When G-phase Ta6Co16Si7 is calculated with DFT (r2SCAN), the largest atomic magnetic moment is 1.11 μB, the saturation magnetization is 0.00 T, the magnitude of the spin polarization at the Fermi level is 0.0 % and the energy advantage of parallel spin alignment over the best alternative arrangement is -8 meV per magnetic atom. When orthorhombic LiLaSn2 (Cmcm) is calculated with DFT-PBE, the E_f is -0.64 eV/atom. When tetragonal ordered Cs0.5Rb0.5F (P4/mmm) is calculated with hybrid DFT (HSE06), the calculated direct band gap is 8.32 eV. We ran DFT (r2SCAN) on hexagonal SrB2C6 (P6/mmm) and found that its ρ_calc is 2.68 g/cc, its cohesive energy is 6.88 eV/atom and its density of states at the Fermi level is 0.023 per eV per atom. We ran r²SCAN+rVV10 on tetragonal Ta2Se (P4/nmm) and found that its ρ_calc is 12.94 g/cc, its cohesive energy is 7.00 eV/atom and its density of states at the Fermi level is 0.62 per eV per atom. We ran r²SCAN+rVV10 on TeS2 (C2) and found that its volume per atom is 27.0 Å^3/atom. When tetragonal Cs3CdI5 (I4/mcm) is calculated with hybrid DFT (HSE06), the calculated band gap Eg is 3.82 eV. When Ba3Hf4O11 (Cmmm) is calculated with DFT-PBE, the E_f is -3.31 eV/atom. When cubic Li2FeSi (F-43m) is calculated with DFT (r2SCAN), the largest atomic magnetic moment is 2.78 μB, the saturation magnetization is 0.00 T, the magnitude of the spin polarization at the Fermi level is 0.0 % and the energy advantage of parallel spin alignment over the best alternative arrangement is -163 meV per magnetic atom. We ran DFT (r2SCAN) on orthorhombic CaB4O7 (Pnma) and found that its volume per atom is 8.1 Å^3/atom. When cubic SmRu3 (Pm-3m) is calculated with DFT-PBE (remark: 4f moments left out), the net magnetization is 0.00 μB per atom. We ran PBEsol+DMFT at 600 K with a fixed double counting, paramagnetic on rhombohedral Y2Co15Zn2 (R-3m) (double counting: fixed, kelvin: 600) and found that its DMFT-calculated electronic gap of the paramagnet is 0.0 eV, its mass renormalisation factor within DMFT is 2.2, its γ per formula unit (DMFT) is 285.6 mJ/(mol K²), its DMFT long-time local moment along one axis in the paramagnetic state, maximum over sites is 0.7 μB and its max. local √⟨m_z²⟩ (DMFT) is 1.58 μB. When hexagonal Zr3FeSb5 (P-62m) is calculated with DFT (r2SCAN), the volume per atom is 22.6 Å^3/atom. When cubic LiCo2Ge (Fm-3m) is calculated with DFT (r2SCAN), the compression modulus is 173 GPa. When K2Ni2Sn(CN)4 (Fmm2) is calculated with DFT (r2SCAN), the volume per atom is 17.0 Å^3/atom. When KTaF6 (P42/mcm) is calculated with DD-r²SCANH with spin-orbit coupling, the difference between the lowest direct and fundamental band gaps (E_dir − Eg) in DD-r2SCANH is 0.01 eV. When rhombohedral U3N2Se2 (R-3m) is calculated with DFT-PBE, the volume per atom is 19.1 Å^3/atom. When rhombohedral Na3Ag2Au7 (R-3m) is calculated with DFT (r2SCAN), the volume per atom is 20.3 Å^3/atom. We ran r²SCAN+rVV10 on orthorhombic LiI (Cmcm) and found that its E_f is -1.31 eV/atom. When LiI (cubic, Fm-3m) is measured, the formation enthalpy is -271 kJ/mol. When LiEuAs (Pnma) is calculated with DFT-PBE, the volume per atom is 21.9 Å^3/atom. When rhombohedral PbF4 (R-3) is calculated with DFT (r2SCAN), the net magnetization is 0.00 μB per atom. We ran DFT (r2SCAN) on cubic ordered Rb0.75K1.25S (P-43m) and found that its net magnetization is 0.00 μB per atom. We ran DFT-PBE on orthorhombic TiOsSi (Ima2) and found that its net magnetization is 0.00 μB per atom. When tetragonal Tl2AgPTe4 (I-42m) is calculated with r²SCAN+rVV10, the calculated band gap Eg is 0.25 eV.